Simulation summary

Within r2SCAN meta-GGA, D023 titanium trialuminide(101) (outermost layer a half layer of Al, subsurface Al, Al, Al and Ti) is found to have a work function Φ of 4.36 eV. Within r2SCAN meta-GGA, Au2BaCaIn2(10-11) in P-3m1 (outermost layer Ca, subsurface Au) is found to have a work function Φ of 2.64 eV. Within r2SCAN+rVV10, rock-salt lanthanum bismuthide(111) (outermost layer a half layer of La, subsurface Bi) is found to have a work function Φ of 2.00 eV. Within r2SCAN meta-GGA, chromium(III) telluride(0001) in P-31c (outermost layer Cr, subsurface 3 Te) is found to have a work function Φ of 3.94 eV. orthorhombic AlPdY(101) (outermost layer YPd, subsurface Y) was studied in r2SCAN meta-GGA, where its work function Φ equals 3.06 eV. Within r2SCAN meta-GGA, Ag2YZn3(10-11) in P6/mmm (outermost layer a half layer of Ag, subsurface Zn) is found to have a work function Φ of 4.10 eV. The (100) surface of Ta6S in C2/c (ending in Ta over Ta and TaS) was studied in r2SCAN meta-GGA, where its work function Φ equals 3.82 eV. Within r2SCAN meta-GGA, Cr3NPt(100) in P-4m2 (outermost layer Cr2N, subsurface CrPt) is found to have a work function Φ of 4.05 eV. Within r2SCAN+rVV10, Sn4Te5(10-10) in P-3m1 (outermost layer SnTe2, subsurface SnTe2) is found to have a work function Φ of 4.75 eV. Within r2SCAN meta-GGA, the (11-20) surface of Y3Mg3RhCuZn in P-6 (ending in Y over Y and RhCuZn) is found to have a work function Φ of 3.01 eV. Cu2LaSi2Sr(01-12) in P-3m1 (outermost layer Cu, subsurface Si) was studied in r2SCAN meta-GGA, where its work function Φ equals 3.52 eV. Within r2SCAN meta-GGA, fluorite-type copper dialuminide(100) in Fm-3m (outermost layer Cu, subsurface 2 Al) is found to have a work function Φ of 4.03 eV. Ga3La4Zn(101) in I4/mmm (outermost layer La, subsurface Ga, La, Ga, La and Ga) was studied in r2SCAN meta-GGA, where its work function Φ equals 2.62 eV. B4MnW3(001) in Pmm2 (outermost layer B, subsurface W, W, B, B and Mn) was studied in r2SCAN meta-GGA, where its work function Φ equals 4.55 eV. Within r2SCAN meta-GGA, the (100) surface of A-site-ordered perovskite YCu3Mn4O12 in Im-3 (ending in 2 O over 2 O and 4 Mn) is found to have a work function Φ of 5.88 eV. Ge3Yb2Zn3(010) in C2/m (outermost layer Ge3Yb2Zn3, subsurface Ge3Yb2Zn3) was studied in r2SCAN meta-GGA, where its work function Φ equals 3.98 eV. AgHoSn(10-10) in P6_3mc (outermost layer a half layer of Ho, subsurface AgSn) was studied in r2SCAN meta-GGA, where its work function Φ equals 2.70 eV. AsCu3S3Se(001) in Cm (outermost layer a half layer of Cu, subsurface SeS) was studied in r2SCAN meta-GGA, where its work function Φ equals 4.73 eV. Within r2SCAN+rVV10, the (110) surface of La4Sb3 in I-43d (ending in La over Sb) is found to have a work function Φ of 3.00 eV. AlCoFe(10-10) in P3m1 (outermost layer FeAl, subsurface FeCo) was studied in r2SCAN meta-GGA, where its work function Φ equals 4.19 eV. The (100) surface of Sr3OsO6 in P-1 (ending in O over 2 Sr) was studied in r2SCAN meta-GGA, where its work function Φ equals 3.18 eV. Within r2SCAN+rVV10, Bi4La3Pt3(100) in I-43d (outermost layer Pt (out of LaPt), subsurface 2 Bi) is found to have a work function Φ of 4.14 eV. AgBaCa(100) in P2_1/c (outermost layer Ba, subsurface Ag) was studied in r2SCAN meta-GGA, where its work function Φ equals 2.26 eV. The (010) surface of Fe2AlB2 in Cmmm (ending in Fe over B) was studied in r2SCAN meta-GGA, where its work function Φ equals 4.27 eV. Within r2SCAN meta-GGA, Ge2NpRh2(001) in I4/mmm (outermost layer Np, subsurface Ge) is found to have a work function Φ of 2.67 eV. The (001) surface of Sr2CuRuO6 in I4/m (ending in CuRuO4 over O) was studied in r2SCAN meta-GGA, where its work function Φ equals 5.71 eV. Within r2SCAN meta-GGA, As2CuY(001) in P4/nmm (outermost layer a half layer of As, subsurface Y) is found to have a work function Φ of 5.10 eV. Within r2SCAN meta-GGA, Co3Ge2(0001) in R-3m (outermost layer 3 Co, subsurface Ge) is found to have a work function Φ of 4.76 eV. GaNiU(0001) in P-62m (outermost layer U3Ni, subsurface Ni2Ga3) was studied in r2SCAN meta-GGA, where its work function Φ equals 3.17 eV. Au3Ca3In(101) in Pnma (outermost layer Ca, subsurface Ca and Au2In) was studied in r2SCAN meta-GGA, where its work function Φ equals 2.79 eV. Li13Sn5(10-10) in P-3m1 (outermost layer a half layer of Li4Sn2, subsurface Li4Sn2) was studied in r2SCAN meta-GGA, where its work function Φ equals 3.42 eV. Ga2Ho3Mn3Si(11-20) in P-62m (outermost layer 2 Mn, subsurface Ga2Si) was studied in r2SCAN meta-GGA, where its work function Φ equals 3.96 eV.